Calculated properties

reaction C2H2* → 2 CH* on Si-terminated C54-TiSi2(111); rev-vdW-DF2 (remark: not checked against measurements); reaction energy with each species adsorbed separately 0.17 eV
[MnF2(OH)(H2O)]⁻(aq), distorted tetrahedral, sextet; ωB97M-V/SMD//B3LYP-D4 with no outer waters; Wiberg index W_Mn–F 0.27; Wiberg bond index (WBI) between Mn and the hydroxo ligand 0.34; Mn–O(H2O) WBI 0.14
gas-phase dissociative electron attachment e⁻ + InEt2Cl → InEtCl⁻ + C2H5; PBE0-D3(BJ)//ωB97X-D3(BJ) (remark: not checked against measurements); minimum energy thermochemically required for the reaction at 0 K 0.33 eV
Si2Cl6* on Si-terminated Mo3Si(110); rev-vdW-DF2; ΔZPE_ads 0.01 eV; total net Bader charge summed over the adsorbate atoms -0.18 e; ΔΦ upon adsorption (1 adsorbate per 1.35 nm²) -0.33 eV; largest harmonic frequency of the adsorbed species 569 cm⁻¹
diamond cubic Si, C_Si-F_i, charge 0, spin 1/2, about Cs symmetry, nucleus: Si with 1 F at 1.83 Å, 1 C at 1.95 Å and 2 Si at 2.38 to 2.39 Å, with the most spin; DD-PBE0 on HSE06 geometries (remark: this charge is never the stable one; probably depends on the cell's size; the isotropic part lacks core polarization); isotropic part of the ²⁹Si hyperfine tensor -119 MHz; axial spin-dipolar term b of the ²⁹Si A-tensor (A∥ = a_iso + 2b) -16.0 MHz
the gas-phase dissociative electron attachment e⁻ + Nb(OEt) → Nb⁻ + OEt; B2GP-PLYP-D3(BJ)//ωB97X-D3(BJ) (remark: not checked against measurements; an atom's spin-orbit lowering may be too small; a structure keeps a stray imaginary mode); minimum energy thermochemically required for the reaction at 0 K 3.65 eV
a-InGaZnO4 cooled at a rate of 3 × 10¹² K/s, O atom (bonded to 1 In, 1 Ga and 1 Zn; 2.67 Å from the defect) at interstitial H (charge +1; as a hydroxyl; nearest metals Zn at 2.5 Å, Zn at 2.6 Å, In at 2.7 Å, Zn at 2.9 Å and Zn at 3.0 Å); r2SCAN (remark: not checked against measurements; a learned potential made the glass; without the cell's charged background, about 0.2 eV higher per unit of positive charge; with the core hole its sign may differ); initial-state contribution to the O 1s binding energy shift from the average over O atoms in the defect-free film 0.39 eV; initial-state chemical shift of the O 1s XPS binding energy from the same atom's defect-free value 0.09 eV
Hf(NH)Cl on the mixed hafnium/nitrogen-terminated HfN (100) surface; rev-vdW-DF2 (remark: this method missed its lab check); E_f (vs. Hf(s), HCl(g), NH3(g), H2(g)) -3.32 eV
zinc-blende GaSb (F-43m), interstitial Al, in the growth that favours it most, with chemical potentials relative to the elements of -0.06 eV for Al; r2SCAN+rVV10 with HSE06 band edges + a hydrogenic model with r2SCAN's band mass (remark: an unsure finite-size correction; a lower state may be missing; not checked against measurements); charge-state 0 formation energy (E_F at the VB maximum) 2.76 eV
t-Hf0.5Zr0.5O2 (space group P42/nmc) co-doped with 6.25% Al and 3.12% Ge on cation sites plus 1.56% compensating V_O per O site, fully relaxed Zr15Hf14Al2GeO63 supercell, one special quasi-random structure; HSE06 on r2SCAN+rVV10 geometries (remark: the same calculation in r2SCAN+rVV10 missed its lab check; the tetragonal cell is distorted, and is tetragonal only on average); ΔE vs. Pca2_1 -22.5 meV per formula unit
bare silicon (001) wafer surface, 2×1 reconstructed, reaction H2O(g) → OH* + H* (dissociative adsorption; OH goes to the Si atom and H to the Ge atom) at neighbouring atoms of two dimers in one row (bare Si and bare Ge), surface cell area 2.36 nm²; r2SCAN+rVV10 (remark: this method missed its lab check on barriers; the adsorbed state is at another site; the path was followed in a higher electronic state); activation energy from the adsorbed state 0.48 eV
gas-phase reaction V(NtBu)Cl3 → V(NtBu)Cl2 + Cl; PBE0-D3(BJ); ΔH_diss(298 K) of the bond 333.8 kJ mol⁻¹; reaction entropy at 298 K and 1 bar 158 J/(mol K)
gaseous RhH(PF3)4, 10 Pa in 100 Pa of N2; unimolecular rate theory on ωB97M(2)//PBE0-D3(BJ) (remark: the same calculation in ωB97M-V missed its lab check on main-group rates); upper-limit log10 k_tot (k_tot in s⁻¹), single-step unimolecular dissociation, all channels, 100 °C 1.0; upper-limit log10 k_tot (k_tot in s⁻¹), single-step unimolecular dissociation, all channels, 200 °C 5.1; upper-limit log10 k_tot (k_tot in s⁻¹), single-step unimolecular dissociation, all channels, 300 °C 6.4; upper-limit log10 k_tot (k_tot in s⁻¹), single-step unimolecular dissociation, all channels, 400 °C 6.7; lower-limit temperature for total one-step unimolecular decomposition at 0.01 s⁻¹ 50 °C
Al(CH3)Br2(ads) → Al(CH3)Br(ads) + Br(ads) on the Mo(111) surface; r2SCAN+rVV10//rev-vdW-DF2 (remark: the same calculation in rev-vdW-DF2 missed its lab check); activation energy from the adsorbed reactant 0.23 eV; TS energy vs. gas-phase reactant -3.98 eV
CH3NCH2* on Al-terminated Al3Ti(110); r2SCAN+rVV10//rev-vdW-DF2 (remark: the same calculation in rev-vdW-DF2 missed its lab check on binding energies); ΔG of adsorption at 200 °C and a pressure of 10 Pa, harmonic adsorbate model -0.05 eV; ΔG of adsorption at 300 °C and a pressure of 10 Pa, harmonic adsorbate model 0.23 eV; ΔG of adsorption at 400 °C and a pressure of 10 Pa, harmonic adsorbate model 0.51 eV
a-InGaZnO (In:Ga:Zn = 1:3:6), O atom (bonded to 1 In and 2 Zn; 2.57 Å from the defect) at interstitial H (charge -1; as a hydroxyl; nearest metals Zn at 2.4 Å, Ga at 2.4 Å, Zn at 2.6 Å, Ga at 2.9 Å and Zn at 3.2 Å); LAK on r2SCAN geometries (remark: such values missed their lab check; a learned potential made the glass; it may ionize in a larger cell; metals trap two of the electrons, and in HSE06 such forms are almost never as stable as charge +1); ¹⁷O NMR quadrupolar coupling parameter C_Q 3.43 MHz
SiO2/Si3N4 (model 2), N dangling bond (backed by two Si) (charge 0; spin moment 1 μB; 1.2 Å into the amorphous Si3N4 from the interface; nearest its centre are N at 0.0 Å, Si at 1.7 Å and Si at 1.8 Å) in a stack; PBEsol on HSE06 geometries (remark: atoms' shifts narrowly missed their lab check; one small model of the interface); change in initial-state N 1s binding energy caused by the defect at one atom 0.0 Å from its centre 0.06 eV; change in initial-state Si 2p binding energy caused by the defect at one atom 1.7 Å from its centre 0.03 eV; change in initial-state Si 2p binding energy caused by the defect at one atom 1.8 Å from its centre 0.03 eV; change in initial-state N 1s binding energy caused by the defect at one atom 2.4 Å from its centre 1.05 eV; defect-induced N 1s core-level binding energy shift (initial-state approximation, mean of 2 atoms at 3.0 Å from the defect centre) 0.12 eV; change in initial-state N 1s binding energy caused by the defect at one atom 3.1 Å from its centre 0.12 eV
amorphous HfO2 with 6.7 OH/nm², reaction O-H* + HfCp(NMe2)3 → O-Hf(C5H5)(NMe2)2* + HNMe2 (HfCp(NMe2)3 = (cyclopentadienyl)tris(dimethylamido)hafnium) at a full inhibitor layer of acetylacetone (enol) (bound by Hacac + OH* → C5H7O2* + H2O; 3.3 per nm²), less one molecule per cell,, 1.19 nm² surface unit cell; HSE06-D3(BJ)//r2SCAN+rVV10 (remark: not checked against measurements; a surface atom is drawn up, over an unknown barrier; one patch of a glass that a learned potential made); reaction energy with the products still adsorbed, referenced to the separated reactants 0.13 eV; reaction energy including product desorption, relative to the separated reactants -0.40 eV
layered hexagonal Al0.75Sc0.25N doped with 12.5 cat% Y, held flat, fully relaxed Al30Sc12Y6N48 supercell, one special quasi-random structure; r2SCAN+rVV10; CN_eff(N) 4.3; average bond length of N 2.032 Å
Ag (Fm-3m, cubic), fully relaxed (111)[11-2] shear deformation; RPBE (remark: so low a stress is rough, and there may be a later peak); Cauchy shear stress τ under 15.8% shear deformation 1.01 GPa; Cauchy shear stress τ under 17.5% shear deformation 0.98 GPa; Cauchy shear stress τ under 21% shear deformation 0.84 GPa
SiH3Cl on the bare CoSi2(111) surface, terminated by a complete Si-Co-Si trilayer, non-dissociative adsorption, θ = 0.91 nm⁻²; r2SCAN+rVV10 (remark: not checked against measurements; at best metastable, as a reacted form is lower in r2SCAN+rVV10); adsorption energy (negative if bound) -0.29 eV
reaction Ru(Me-amd)2(CO)2(g) + 2 [Al(CH3)2Cl]2(g) → RuAl2(s) + 2 Al(CH3)Cl2(g) + 2 CH3CHNCH3(g) + CH2NH(g) + HCN(g) + 2 CO(g) + 6 CH3(g), Me-amd: N,N'-dimethylacetamidinate; r2SCAN+rVV10//rev-vdW-DF2 (remark: this method missed its lab check, putting depositions too far uphill); reaction energy from total electronic energies 15.98 eV; reaction free energy ΔG(T = 200 °C, p_i = 1 bar for each gas) 7.12 eV; reaction free energy ΔG(T = 300 °C, p_i = 1 bar for each gas) 5.50 eV; reaction free energy ΔG(T = 400 °C, p_i = 1 bar for each gas) 3.90 eV
methylated a-SiO2 (SiOCH model) with 2.8 Si-CH3 and 1.4 OH per nm², reaction [C4H11O3Si]* + Ru(tmm)(CO)3 → [C4H11O3Si]Ru(tmm)(CO)2* + CO (Ru(tmm)(CO)3 = tricarbonyl(trimethylenemethane)ruthenium) at a full inhibitor layer of butyltrihydroxysilane (bound by Si(nBu)(OH)3 → SiC4H11O3* + H*; 2.8 per nm²), less one molecule per cell,, 1.45 nm² surface unit cell, gas-phase pressure of 10 Pa; transition-state theory on rev-vdW-DF2//r2SCAN+rVV10 (remark: not checked against measurements; an unconfirmed saddle; one patch of a glass that a learned potential made; the slab may have a lower form; with estimated vibrations); k_B T² d ln k/dT for the reaction from the adsorbed state at 250 °C 1.92 eV; log k (base 10, k in s⁻¹) for the surface reaction from the adsorbed state at 250 °C -5.4; log10(k_rev/s⁻¹) at 250 °C 8.3; log10 of the reaction probability at 250 °C -17.5
Ru (P6_3/mmc, hexagonal), H diffusing interstitially, tunnelling ignored, orientation not specified; r2SCAN + harmonic transition-state theory (remark: this method missed its lab check on activation energies); diffusion isotope effect D_D/D_H (T = 100 °C) 1.32; diffusion isotope effect D_D/D_H (T = 400 °C) 0.94; diffusion isotope effect D_D/D_H (T = 800 °C) 0.80
gas-phase reaction GeCl2(OiPr)2 → GeCl(OiPr)2 + Cl; CCSD(T)//PBE0-D3(BJ); ΔH_diss(298 K) of the bond 394.9 kJ mol⁻¹
F⁻ + GeH2F⁺ ion-pair channel of gas-phase GeH2F2 under electron impact; ωB97M-V//ωB97X-D3(BJ) (remark: not checked against measurements); minimum energy thermochemically required for the reaction at 0 K 10.36 eV
Ge(111) with a monolayer of H (one on each outermost Ge atom), etch step (*Ge)3GeF + H2O(g) → (*Ge)2GeF(OH) + *GeH (H2O breaking the Ge-Ge back bond), 1.25 nm² supercell; r2SCAN+rVV10; length of the new germanium–oxygen bond in the reaction product 1.80 Å; length of the new germanium–hydrogen bond in the reaction product 1.55 Å
rutile GeO2 (P4_2/mnm, tetragonal), V_O center, charge 0, atom: Ge with 5 O at 1.90 to 1.94 Å, 1.8 Å from the defect; PBEsol ΔSCF on r2SCAN geometries (remark: such values missed their lab check); Ge 2p core-level shift (CLS) referenced to the ideal bulk crystal -0.75 eV
β-Si3N4(0001) surface with 6.0 NH2 and 6.0 NH groups per nm², surface N atom (bonded to H and Si, and to Hf of the adsorbate; level with the adsorbate-free surface's top heavy atom) beside the adsorbed product of the step N-H* + N-HfCl3* → (N)2HfCl2* + HCl (earlier: HfCl4 binds at N-H and loses Cl as HCl), adsorbed at a surface density of 0.67 × 10¹⁴ per cm²; r2SCAN ΔSCF on r2SCAN+rVV10 geometries (remark: its lab check passed, but had no case like this; the product may have lower forms); binding energy E_b of the nitrogen 1s level with respect to the vacuum level of the surface without adsorbates (calibrated to one measured line) 400.80 eV; ΔBE(N 1s) vs. the substrate peak 0.38 eV; N 1s core-level shift excluding final-state screening, relative to the same line of the substrate 0.24 eV; screening component of the substrate-referenced nitrogen 1s binding-energy shift 0.14 eV
bare Cu(111) versus α-cristobalite SiO2(101) with 4.9 Si-H per nm², initial uptake of HfCl4 with no inhibitor, precursor partial pressure 10 Pa; transition-state theory on r2SCAN+rVV10 (no better than guessing on published processes) (remark: this method missed its lab check on sticking probabilities; first steps on ideal surfaces, not a film's selectivity; the limits are for a further step that takes 1 s or no time; this approach missed its lab check on selectivity); lower limit of log10 of the uptake rate on Cu(111) over that on H-terminated cristobalite (150 °C) 10.2; lower limit of log10 of the uptake rate on Cu(111) over that on H-terminated cristobalite (250 °C) 6.1; lower limit of log10 of the uptake rate on Cu(111) over that on H-terminated cristobalite (350 °C) 3.2; upper limit of log10 of the uptake rate on Cu(111) over that on H-terminated cristobalite (150 °C) 26.1; upper limit of log10 of the uptake rate on Cu(111) over that on H-terminated cristobalite (250 °C) 24.5; upper limit of log10 of the uptake rate on Cu(111) over that on H-terminated cristobalite (350 °C) 23.4
gas-phase dissociative ionization e⁻ + ZnH(NEt2) → Zn(NEt2)⁺ + H + 2 e⁻; ωB97M-V//ωB97X-D3(BJ) (remark: not checked against measurements); minimum energy thermochemically required for the reaction at 0 K 10.65 eV
KP2Rh2 (I4/mmm, tetragonal), crystal structure from r2SCAN; PBEsol + Boltzmann transport with a constant relaxation time (remark: the same calculation in r2SCAN missed its lab check on Hall coefficients for a constant mean free path; a component's sign depends on the scattering that is assumed; so anisotropic that a polycrystal's value can lie far from the mean); ordinary Hall coefficient R_0 at 295 K in a weak field parallel to a (negative for electron-like carriers) -1.35 ×10⁻¹⁰ m³/C; weak-field ordinary Hall constant at 295 K for a c-axis field (positive if hole-like) -5.11 ×10⁻¹⁰ m³/C; low-field ordinary Hall constant at 295 K, averaged over field directions (positive if hole-like) -2.61 ×10⁻¹⁰ m³/C